Calculated properties

r2SCAN predicts that Ba3ZrTi2O9 (Amm2) (at 6 GPa) has an a of 4.045 Å, a lattice parameter b of 5.679 Å, a c-axis lattice parameter of 17.04 Å, a density ρ of 6.305 g/cm³, an average distance from each atom to its closest neighbor of 2.137 Å and a shortest Zr nearest-neighbour distance of 2.022 Å.
HSE06 gives Be2Zn3S5 (R3m) an a of 3.677 Å, a c-axis lattice parameter of 45.36 Å, a density ρ of 3.512 g/cm³, an average distance from each atom to its closest neighbor of 2.208 Å, a shortest Be nearest-neighbour distance of 2.083 Å and a distance from Be to its farthest first-shell neighbor of 2.217 Å.
r2SCAN gives monoclinic Ba₃Sr₃Ir₃Al₂Ga (Cm, No. 8) (ε_[010] = +0.8%, uniaxial) an a of 7.460 Å, a lattice parameter b of 13.09 Å, a c-axis lattice parameter of 9.017 Å, a density ρ of 5.405 g/cm³, an average distance from each atom to its closest neighbor of 2.890 Å and a shortest Al nearest-neighbour distance of 2.485 Å.
r2SCAN gives rhombohedral RuCoNi₂Si₈ (R3̄m, No. 166) (under 3 GPa pressure) an a of 3.787 Å, a c-axis lattice parameter of 37.83 Å, a density ρ of 5.324 g/cm³, an average distance from each atom to its closest neighbor of 2.308 Å, a shortest Si nearest-neighbour distance of 2.263 Å and a distance from Si to its farthest first-shell neighbor of 2.904 Å.
HSE06 gives rhombohedral Pb₂ScBiO₆ (R3̄, No. 148) (ε_[0001] = -0.75%, uniaxial) an a of 5.860 Å, a c-axis lattice parameter of 14.15 Å, a density ρ of 9.050 g/cm³, an average distance from each atom to its closest neighbor of 2.181 Å, a shortest Sc nearest-neighbour distance of 2.110 Å and a distance from Sc to its farthest first-shell neighbor of 2.110 Å.
PBE+U predicts that orthorhombic Tl₂MnNiF₇ (Imma, No. 74) has an a of 7.777 Å, a lattice parameter b of 10.86 Å and a c-axis lattice parameter of 8.314 Å.
r2SCAN gives tetragonal Pb₃CdS₄ (P4/mmm, No. 123) (P4/mmm configuration) an a of 4.168 Å, a c-axis lattice parameter of 11.63 Å, a density ρ of 7.088 g/cm³ and an average distance from each atom to its closest neighbor of 2.792 Å.
HSE06 predicts that tetragonal BaCrO₄ (barium chromate) (I4₁/a, No. 88) has an a of 5.344 Å, a c-axis lattice parameter of 13.22 Å, a density ρ of 4.458 g/cm³, an average distance from each atom to its closest neighbor of 1.825 Å, a shortest Ba nearest-neighbour distance of 2.792 Å and a distance from Ba to its farthest first-shell neighbor of 2.804 Å. Experimentally, BaCrO4 (Pnma) has a density of 4.5 g/cm³ (288 K, printed as specific gravity).